Calculated properties

When the reaction Al-O + HF → Al-F + H-O of one molecule with one Al-O bond in amorphous Al2O3 (at one 1.79 Å bond picked as typical, with the attacked Al bonded to 4 O, and the leaving O to 3 Al at angles of 125° and 134° to the bond, in the product) is calculated with r2SCAN+rVV10 (remark: a learned potential made the glass; other bonds change too; the molecule falls apart with no barrier; the attacked bond doesn't fully break), the net charge on the attacked Al by Bader partitioning is 2.51 e, the Bader effective charge of the departing O atom is -1.55 e, the atoms-in-molecules (AIM) net charge of the molecule's fluorine is -0.90 e and the QTAIM charge of the transferred H atom is 0.66 e.